r²SCAN's bands fitted to HSE06's (with spin-orbit coupling) gives PN$_{2}$H [P2$_{1}$2$_{1}$2$_{1}$] a bandgap of the input band structure (HSE06 with SOC) of 6.39 eV.
r²SCAN's bands fitted to HSE06's (with spin-orbit coupling) predicts that TlGaSe$_{3}$ [P2$_{1}$/c] has a bandgap of the input band structure (HSE06 with SOC) of 2.13 eV.
r²SCAN's bands fitted to HSE06's (with spin-orbit coupling) gives Zn$_{2}$Sn$_{2}$SbP$_{3}$ [C2] a bandgap of the input band structure (HSE06 with SOC) of 1.00 eV.
r²SCAN's bands fitted to HSE06's (with spin-orbit coupling) gives Cu2MgSnS4 [I-42m] a bandgap of the input band structure (HSE06 with SOC) of 1.50 eV.
r²SCAN's bands fitted to HSE06's (with spin-orbit coupling) gives MgCdZn$_{2}$Te$_{4}$ [I-4] (temperature: 900, bands: hse06, carriers: electrons, doping: 19) a bandgap of the input band structure (HSE06 with SOC) of 2.04 eV.
r²SCAN's bands fitted to HSE06's (with spin-orbit coupling) gives BaSnGe$_{3}$O$_{9}$ [P-6c2] a bandgap of the input band structure (HSE06 with SOC) of 4.88 eV.
r²SCAN's bands fitted to HSE06's (with spin-orbit coupling) predicts that Cd$_{2}$SiS$_{4}$ [I-42m] has a bandgap of the input band structure (HSE06 with SOC) of 3.17 eV.
r²SCAN's bands fitted to HSE06's (with spin-orbit coupling) predicts that LaAgOSe [P4/nmm] has a bandgap of the input band structure (HSE06 with SOC) of 2.06 eV.
r²SCAN's bands fitted to HSE06's (with spin-orbit coupling) predicts that ZnAs$_{2}$ [P2$_{1}$/c] has a bandgap of the input band structure (HSE06 with SOC) of 0.93 eV.
r²SCAN's bands fitted to HSE06's (with spin-orbit coupling) gives CaRh$_{2}$O$_{4}$ [Pnma] a bandgap of the input band structure (HSE06 with SOC) of 2.76 eV.
r²SCAN's bands fitted to HSE06's (with spin-orbit coupling) gives ZnPdF$_{6}$ [R-3] a bandgap of the input band structure (HSE06 with SOC) of 3.93 eV.
r²SCAN's bands fitted to HSE06's (with spin-orbit coupling) gives Sn$_{7}$GeO$_{16}$ [Immm] a bandgap of the input band structure (HSE06 with SOC) of 2.84 eV.
r²SCAN's bands fitted to HSE06's (with spin-orbit coupling) predicts that Cu$_{2}$S [P4$_{3}$2$_{1}$2] has a bandgap of the input band structure (HSE06 with SOC) of 1.46 eV.
r²SCAN's bands fitted to HSE06's (with spin-orbit coupling) predicts that CaGeN$_{2}$ [I-42d] has a bandgap of the input band structure (HSE06 with SOC) of 4.03 eV.
r²SCAN's bands fitted to HSE06's (with spin-orbit coupling) predicts that YScSe3 [Pnma] (temperature: 600, bands: hse06, carriers: electrons, doping: 19) has a bandgap of the input band structure (HSE06 with SOC) of 2.02 eV.
r²SCAN's bands fitted to HSE06's (with spin-orbit coupling) gives HgZn$_{4}$Se$_{5}$ [R3m] a bandgap of the input band structure (HSE06 with SOC) of 1.14 eV.
r²SCAN's bands fitted to HSE06's (with spin-orbit coupling) predicts that β-GaS has a bandgap of the input band structure (HSE06 with SOC) of 2.17 eV.
r²SCAN's bands fitted to HSE06's (with spin-orbit coupling) predicts that chalcopyrite CuBS$_{2}$ has a bandgap of the input band structure (HSE06 with SOC) of 2.74 eV.
r²SCAN's bands fitted to HSE06's (with spin-orbit coupling) gives ZrSnO$_{3}$ [R-3] a bandgap of the input band structure (HSE06 with SOC) of 3.14 eV.